Calculated properties

Crystal	System	Method	Remark	Shortest bond from adsorbate H to surface Al [Å]	Shortest bond from adsorbate H to surface Sc [Å]
atomic H adsorbed on Al/Sc-terminated Al3Sc(111) precovered with 2.5 (MeCp) per nm²	supercell area of 2.03 nm²	rev-vdW-DF2	the surface itself rearranges; may include a further rebuilding of the surface	1.90	2.03